First-principles data

At the HSE06 level, substitutional S on the Te site (3-fold site) in Sb4Te3 in R-3m, no. 166 (site fraction 1/12) shows a substitution energy E_sub of 0.08 eV. At the r2SCAN level, the (11-20) surface of Sc2Au4ZnGa in R-3m (6.9 Å film) (remark: doubtful) shows a density of electronic states g(E) within roughly 0.2 eV on either side of the Fermi level of 0.465 states/eV per atom. According to r2SCAN, substitutional Ta on the Zr site in Zr2WGe2 in P4/mbm, no. 127 (site fraction 1/12) has an a of 6.802 Å, a c-axis length of 3.805 Å, a mean dopant-site bond length (CN = 6) of 2.748 Å and a relative change in volume per atom of -0.926 %. According to LDA, the (11-20) surface plane of SrPtSb in P-6m2, no. 187 (9.0 Å thick layer) has a vacuum work function of 4.02 eV. According to PET-MAD-S 1.6 (machine-learned potential), Hg3ZnSeTe3 in Pmm2, no. 25 has a bulk modulus K of 43 GPa. At the r2SCAN level, the (110) surface plane of Y2ScZn in P4mm, no. 99 (4.8 Å thick layer) shows a density of electronic states g(E) within roughly 0.2 eV on either side of the Fermi level of 1.113 states/eV per atom. In experiments on AgCl (Fm-3m), the electron affinity is 3 eV. According to PBE0@PBE, the (001) surface plane of chlorargyrite (AgCl) (10.9 Å thick layer) has an electron affinity χ of 3.78 eV. At the HSE06 level, the (10-10) surface of CaCuSn in P-62m (12.7 Å film) shows a vacuum work function of 3.04 eV. At the PBEsol level, substitutional Ga on the Al site in TiTaAl2 in P4/mmm, no. 123 (site fraction 1/16) shows a substitution energy E_sub of -0.07 eV. At the AM05 level, the (010) surface plane of Y6N5F in C2/m, no. 12 (10.3 Å thick layer) shows a density of electronic states g(E) within roughly 0.2 eV on either side of the Fermi level of 0.230 states/eV per atom. According to GW (G₀W₀@r²SCAN), CaMgRuH6 in F-43m, no. 216 has a calculated widest DOS gap near the Fermi level EF of 4.226 eV and a calculated HOMO-LUMO gap of 4.226 eV. At the r2SCAN level, the (001) surface of Ti3SiC in Pnma (11.8 Å film) shows a specific surface energy of 2.49 J m-2.